First-principles data

Formula, System, Method, Remark, Result
a-SiC:H with 42 at.% H (modeled as Si40C44H60), "reaction Si-Si + H2 → Si-H + H-Si of one molecule with one Si-Si bond, at one 2.41 Å bond picked as typical, with the attacked Si bonded to 3 C and 1 Si, and the leaving Si to 3 C and 1 Si at angles of 100°, 104° and 118° to the bond, at the transition state", r2SCAN+rVV10, the glass is a bond-switching model; other bonds change too; the highest of 4 saddles; the search may have missed a lower form, imaginary wavenumber with the rest of the glass held still 1079 cm-1; distance from the attacked Si to the leaving Si 3.55 Å; distance from the attacked Si to the molecule's attacking H 1.49 Å; distance from the molecule's attacking H to the transferred H 2.85 Å; distance from the leaving Si to the transferred H 1.50 Å
fluorosilicate glass (SiOF) with 7% F (modelled as Si36F8O68), "reaction Si-F + HF → Si-F + HF of one molecule with one Si-F bond, at one 1.59 Å bond picked as typical, with the attacked Si bonded to 1 F and 3 O, and the leaving F to 1 Si, at the transition state", r2SCAN+rVV10, the glass is a bond-switching model, imaginary wavenumber with the rest of the glass held still 432 cm-1; distance from the attacked Si to the leaving F 1.86 Å; distance from the attacked Si to the molecule's F 1.89 Å; distance from the molecule's F to the transferred H 1.17 Å; distance from the leaving F to the transferred H 1.14 Å
vitreous SiO2, "reaction Si-O + H2S → Si-SH + H-O of one molecule with one Si-O bond, one 1.62 Å bond taken as typical, in a 128° Si–O–Si linkage with 4 O on the attacked Si and 2 Si on the leaving-group O, on reaching the transition state", r2SCAN+rVV10, a learned potential made the glass, imaginary wavenumber with the rest of the glass held still 356 cm-1; distance from the attacked Si to the leaving O 1.83 Å; distance from the attacked Si to the molecule's S 2.43 Å; distance from the molecule's S to the transferred H 1.65 Å; distance from the leaving O to the transferred H 1.15 Å
"hydrogenated amorphous silicon, with 10% H (modelled as H12Si108)", "reaction Si-Si + HF → Si-F + H-Si of one molecule with one Si-Si bond, at one 2.37 Å bond picked as typical, with the attacked Si bonded to 4 Si, and the leaving Si to 4 Si at angles of 90°, 96° and 116° to the bond, at the transition state", r2SCAN+rVV10, a learned potential made the glass; the highest of 2 saddles, imaginary wavenumber with the rest of the glass held still 1000 cm-1; distance from the attacked Si to the leaving Si 2.58 Å; distance from the attacked Si to the molecule's F 2.79 Å; distance from the molecule's F to the transferred H 1.37 Å; distance from the leaving Si to the transferred H 1.82 Å
"a-SiCN:H (39 at.% H, Si36N22C28H54)", "reaction Si-H + HBr → Si-Br + H2 of one molecule with one Si-H bond, at one 1.5 Å bond picked for a low transition state, with the attacked Si bonded to 1 H, 1 N and 2 C, and the leaving H to 1 Si, at the transition state", r2SCAN+rVV10, the glass is a bond-switching model; the highest of 2 saddles, imaginary wavenumber with the rest of the glass held still 238 cm-1; distance from the attacked Si to the leaving H 2.20 Å; distance from the attacked Si to the molecule's Br 3.97 Å; distance from the molecule's Br to the transferred H 2.26 Å; distance from the leaving H to the transferred H 0.79 Å
Si28B6P4O75 model of BPSG with three B and two P for every 14 Si, "reaction B-O + H2 → B-H + H-O of one molecule with one B-O bond, at one 1.37 Å bond picked for a low transition state, with the attacked B bonded to 3 O, and the leaving O to 1 B and 1 Si at an angle of 129° to the bond, at the transition state", r2SCAN+rVV10, the glass is a bond-switching model; the highest of 2 saddles, imaginary wavenumber with the rest of the glass held still 1349 cm-1; distance from the attacked B to the leaving O 1.56 Å; distance from the attacked B to the molecule's attacking H 1.36 Å; distance from the molecule's attacking H to the transferred H 1.05 Å; distance from the leaving O to the transferred H 1.26 Å
P-doped amorphous SiO2 (PSG) with eight Si atoms for every P atom (simulation cell Si32P4O74), "reaction Si-O + H2 → Si-H + H-O of one molecule with one Si-O bond, one 1.62 Å bond taken as typical, in a 148° Si–O–Si linkage with 4 O on the attacked Si and 2 Si on the leaving-group O, on reaching the transition state", r2SCAN+rVV10, the glass is a bond-switching model, imaginary wavenumber with the rest of the glass held still 671 cm-1; distance from the attacked Si to the leaving O 1.92 Å; distance from the attacked Si to the molecule's attacking H 1.64 Å; distance from the molecule's attacking H to the transferred H 1.18 Å; distance from the leaving O to the transferred H 1.10 Å
amorphous Na2Si2O5, "reaction Na-O + H2O → Na-OH + H-O of one molecule with one Na-O bond, at one 2.48 Å bond picked for a low transition state, with the attacked Na bonded to 4 O, and the leaving O to 1 Si and 3 Na at angles of 96°, 120° and 121° to the bond, at the transition state", r2SCAN+rVV10, a learned potential made the glass; other bonds change too; leaves out any barrier to the bond's final parting, imaginary wavenumber with the rest of the glass held still 113 cm-1; distance from the attacked Na to the leaving O 2.86 Å; distance from the attacked Na to the molecule's O 2.41 Å; distance from the molecule's O to the transferred H 2.45 Å; distance from the leaving O to the transferred H 0.97 Å